Calculated properties

| Formula | Space group | Case | Method | Remark | Result |
|---|---|---|---|---|---|
| hafnium niobium aluminum carbide HfNb$_{3}$Al$_{2}$C$_{2}$ | P6$_{3}$/mmc | (10-10) facet | DFT-r2SCAN | - | surface energy per unit area 2.08 J/m² |
| InSb$_{2}$Te | P4/mmm | - | r²SCAN+rVV10 | - | formation enthalpy -0.14 eV/atom |
| lithium hafnium nitride LiHf$_{2}$N$_{3}$ | Cmcm | (110) facet | DFT-r2SCAN | - | surface energy per unit area 1.30 J/m² |
| In$_{32}$Te$_{31}$SeS$_{16}$ | Cm | - | HSEsol | - | net spin moment 0.00 Bohr magnetons per atom |
| lithium titanium oxide Li$_{2}$Ti$_{6}$O$_{13}$ | C2/m | - | DFT-r2SCAN | - | energy of the self-trapped electron level below the conduction band edge 0.93 eV; stabilization energy due to electron self-trapping 0.43 eV; depth of the self-trapped electron level on Ti 0.93 eV |
| potassium cadmium tin oxide K$_{2}$CdSnO$_{4}$ | P2/c | - | G₀W₀@r²SCAN | - | one-shot GW band gap 3.86 eV |
| potassium barium niobium oxide K$_{4}$BaNb$_{5}$O$_{15}$ | P4/mmm | - | DFT-r2SCAN | - | net spin moment 0.00 Bohr magnetons per atom |
| NbMo2 | Fmmm | - | DFT-r2SCAN | +3.76 eV and +2.97 eV on other faces | E$_{ads}$(C) − E$_{ads}$(O) (r2SCAN) 3.45 eV |